Q: What does PBE+D3 give for a (100)-oriented surface of Ga3N2As (No. 119) (t_film = 5.3 Å)?
A: The calculated band-gap energy is 0.00 eV.

Q: What does DFT-PBEsol give for Mn incorporated on the Os sublattice in orthorhombic OsB2 (1 out of 8)?
A: The DOS within ~0.4 eV of EF is 0.230 states/eV per atom.

Q: What does DFT (LDA) give for a neutral Si self-interstitial in CaZn2Si2 (No. 44) (25-atom simulation cell)?
A: The DOS within ~0.4 eV of EF is 0.260 states/eV per atom.

Task: estimate the DFT (LDA) result for a (010)-oriented surface of ordered TaAs0.5P0.5 (No. 44) (t_film = 3.4 Å) (remark: doubtful: it includes the strain energy of another functional's geometry).
Answer: surface energy γ 2.16 J m⁻²

Q: What does MACE-MPA-0 (machine-learned potential) give for a neutral vacant Mn site in Be2MnCo (No. 225) (32 atoms per supercell, pure elements as reference)?
A: The E_f is 1.24 eV.

Q: What does DFT-PBEsol give for Sc4Al3GaO12 (No. 146)?
A: The calculated band-gap energy is 4.31 eV.

Q: What does DFT-PBE give for Ga incorporated on the Al sublattice (site 3 of 4) in TiTaAl4 (No. 38) (1 out of 24)?
A: The DOS within ~0.4 eV of EF is 0.442 states/eV per atom.

Task: estimate the DFT-PBEsol result for MgCd2ZnO4 (Amm2).
Answer: E_form -1.52 eV/atom